We ran GGA-PBE on ordered Hf₀.₇₅Zr₀.₂₅PtGe (space group #215) and found that its CBM effective mass is 1.01 m₀.
When an ordered Sc₀.₆Ga₀.₄N(100) slab (space group #12) (9.0 Å thick) is calculated with r²SCAN, the calculated direct gap Eg,dir is 1.192 eV.
We ran DFT-LDA on a (101̄0)-oriented slab of FeSe (ferrous selenide) (thickness ~10 Å, S replacing the outermost Se atoms) and found that its work function Φ is 5.2 eV.
When a double perovskite ReCoSr₂O₆(100) slab (8.4 Å thick) is calculated with GGA-PBE (remark: not the ground state), the mean nearest-neighbour (NN) spacing is 1.984 angstrom, the distance between the top and bottom atomic planes of the slab is 8.265 angstrom and the shortest interatomic distance is 1.762 angstrom.
We ran PBEsol+D3 on the neutral Si_Ge defect in ordered Ge₁.₅Si₁.₅N₄ (space group #174) (relative to the pure elements, supercell of 28 atoms) (remark: doubtful: it includes the strain energy of another functional's geometry) and found that its formation energy is -2.7 eV.
We ran GGA-PBE on Sc₂B₂S₅O (space group #5) and found that its ρ_calc is 2.714 g/cm^3, its mean nearest-neighbour (NN) spacing is 1.809 angstrom, its cell length a is 9.989 angstrom, its length of lattice vector b is 5.723 angstrom, its unit-cell parameter c is 7.269 angstrom and its cell angle beta (conventional cell) is 122.1 deg.
We ran PET-OMat-S (machine-learned potential) on the Mn_Cu defect in chalcopyrite copper gallium selenide (space group #122) (-1.6% biaxial strain in the (001) plane, 1/8 doping) and found that its substitutional energy is 0.4 eV.
When an ultrathin sheet of C₂AsPTe is calculated with MACE-MPA-0 (machine-learned potential), the formation energy per atom is 0.8 eV per atom.
When Pb₃SSe₂ (space group #164) is calculated with GGA-PBEsol, the calculated direct gap Eg,dir is 0.443 eV.
We ran HSE on the neutral N_C defect in IrLiCs₂C₆N₆ (space group #225) (32 atoms per supercell) (remark: doubtful: the cell's symmetry or starting geometry may have kept it from a lower structure) and found that its calculated largest energy gap near the Fermi level is 4.526 eV and its calculated energy gap between occupied and unoccupied states is 1.768 eV.
We ran DFT-LDA on an ultrathin sheet of Sn₂GeSe₆ (space group #162) (1 monolayer) (remark: doubtful: it includes the strain energy of another functional's geometry) and found that its formation energy per atom is -0.2 eV per atom.
We ran GGA-PBE on PdPtSTe (space group Pmm2) (remark: doubtful) and found that its N(E) within ~0.4 eV of EF is 0.219 states/eV per atom.
When KCsPO₃F (space group #62) is calculated with LAK (remark: doubtful: it includes the strain energy of another functional's geometry), the K₂PO₃F–Cs₂PO₃F mixing energy (Pnma endmembers as reference) is 14.57 meV atom⁻¹.
When a Sn₃CuAu₂(101̄0) slab (space group #164) (11.1 Å thick) is calculated with GGA-PBEsol, the E_surf is 0.8 J m⁻².
When the neutral Cᵢ defect in Zr₄CN₃ (space group #221) (relative to the pure elements, supercell of 32 atoms) is calculated with GGA-PBEsol, the formation energy is 4.5 eV.
We ran DFT-LDA on the Bi_Te defect (site 6 of 8) in ordered W₀.₇₅Mo₀.₂₅Te₂ (space group #6) (12.5% Bi doping) and found that its N(E) within ~0.4 eV of EF is 0.377 states/eV per atom.